formula	symmetry	system	theory	remark	result
Al₄N₂PAs	#121	-	r2SCAN+D3(BJ)	-	density of states N(E) averaged over approximately EF ± 0.2 eV 0.122 states/eV per atom
YTiF6	Fm-3m	-	PBEsol	-	bulk modulus B0 90 GPa
Ca₄Si₂Se₇S	#6	+0.8% (100) biaxial strain	PBEsol0	-	calculated Eg^dir 4.005 eV
KNa₂As	#225	-	B3PW91	-	calculated Eg^dir 1.820 eV
Cd3ZnTe3S	Pmm2	+1% uniaxial strain along [001]	Stillinger-Weber (force field)	without LO-TO splitting	top zone-centre optical mode 391 cm^-1
V₄SnB₂Se	#187	same cell size and shape as V₄SnC₂Se	PBEsol	-	bulk resistivity at room temperature 26.1 uOhm cm
TaVW₂	#10	-	r²SCAN	-	mass density 15.83 g/cm^3; average distance from each atom to its closest neighbor 2.703 Å; lattice constant a 2.770 Å; unit-cell edge length b 4.419 Å; lattice constant c 5.211 Å; cell angle beta (conventional cell) 99.67 degrees
aluminum tetraoxycarbide (Al₄CO₄)	#36	+1% (001) biaxial strain	MS-PBEl	-	calculated band-gap energy 4.29 eV
ordered Mg₀.₂Hg₀.₈S	#160	-	mBEEF	-	ΔEf -0.45 eV/atom
YZnNS	#166	-	HSE06+D3(BJ)	-	bulk modulus B0 61 GPa
YScAlN3	P3m1	-1.6% uniaxial strain along [1-100]	r²SCAN	-	lattice constant a 3.161 Å; lattice constant c 7.776 Å; mass density 4.951 g/cm^3; average distance from each atom to its closest neighbor 2.184 Å; distance from aluminum to the closest atom in its first coordination shell 2.098 Å; longest Al–neighbour distance in the first coordination sphere 2.180 Å
SrAgCu₂	#166	-	PBEsol	-	density of states N(E) averaged over approximately EF ± 0.2 eV 0.399 states/eV per atom; average vF 7.121 10⁵ m/s; modulus of rigidity (Hill average) 21.01 GPa; aggregate Young's modulus Y (VRH) 56.07 GPa; elastic constant C11 123.8 GPa; elastic constant C12 71.70 GPa
rhombohedral Bi	R-3m	+0.8% biaxial strain in the (11-20) plane	r²SCAN	-	lowest optical-branch frequency at the BZ center (negative for an imaginary mode) 88.49 cm^-1
InGa₃Al₃As₇	#160	-	PBEsol	-	lowest optical-branch frequency at the BZ center (negative for an imaginary mode) 32.02 cm^-1; mean κ_lat (T = 300 K) 16.99 W/(m K); lattice contribution to the thermal conductivity normal to the c axis at 300 K 20.18 W/(m K); lattice contribution to the c-axis thermal conductivity at 300 K 10.62 W/(m K); average κL at 300 K (isotopically pure) 17.13 W/(m K)
Mg4RhCd	P4/mmm	-	HSE06	-	calculated band-gap energy 0.00 eV
Ti3NbMoGe3	P4mm	-	PBEsol	-	net magnetization 0.09 μ_B/atom
In3Al2P5	I-4m2	-	LDA	-	atomic volume 22.7 Å³ per atom
tin(II) bromide (SnBr₂)	#12	uniaxial strain ε = +0.75% along [100]	LDA	-	lowest optical-branch frequency at the BZ center (negative for an imaginary mode) 27.90 cm^-1
CdHgZn₄S₄Se₂	#8	-	PBEsol	doubtful	low-frequency dielectric constant 11.5
CaGa₂SiP₂N₂	#42	-	r²SCAN	-	⟨dNN⟩ for P 2.249 Å
Ba₆SSe₃Te₂	#12	-	MS-PBEl	-	calculated Eg^dir 2.210 eV
NbVN2	Pmc21	-	PBEsol	-	atomic volume 9.5 Å³ per atom
thallium hexafluoroantimonate (TlSbF₆)	#166	+1.5% [1-100]/[11-20] shear strain	GLLB-SC	-	calculated Eg^dir 7.072 eV
1T-titanium diselenide	#164	uniaxial strain ε = +2.4% along [11-20]	r2SCAN+D3(BJ)	-	mean strain normal to the load axis -0.626 %
InLaPt2Al2	P-3m1	-	r²SCAN	-	mass density 9.555 g/cm^3; average distance from each atom to its closest neighbor 2.733 Å; lattice constant a 4.409 Å; lattice constant c 7.204 Å; average nearest-neighbor distance at the 12-coordinate In site 2.912 Å
LiSnAs	#186	-	PET-MAD-S 1.6 (machine-learned potential)	-	elastic constant C11 54.51 GPa; elastic constant C12 82.07 GPa; elastic constant C13 1.28 GPa; elastic constant C33 66.10 GPa; elastic constant C44 2.29 GPa
BaAu₂Cu₃	#191	-	r2SCAN+SOC	-	density of states N(E) averaged over approximately EF ± 0.2 eV 0.368 states/eV per atom
SrSnS₂	#11	-	PBEsol	doubtful	low-frequency dielectric constant 41.2
Rb2InBiBr5Cl	P1	-	HSE06	-	mass density 3.813 g/cm^3; average distance from each atom to its closest neighbor 2.978 Å; lattice constant a 8.332 Å; unit-cell edge length b 8.352 Å; lattice constant c 8.208 Å; ⟨dNN⟩ for Cl 2.725 Å
LaPd₂In	#166	-	PET-OMAD-S (machine-learned potential)	-	modulus of rigidity (Hill average) 23.98 GPa; aggregate Young's modulus Y (VRH) 64.75 GPa; elastic constant C11 126.1 GPa; elastic constant C12 71.85 GPa; elastic constant C13 46.39 GPa; elastic constant C33 88.21 GPa
Ca₃Sn₂PbTe₆	#12	-0.5% (001) biaxial strain	PBEsol	-	atomic volume 31.5 Å³ per atom
MgCdSTe	#156	-	PET-OMAD-S (machine-learned potential)	-	ΔEf -0.73 eV/atom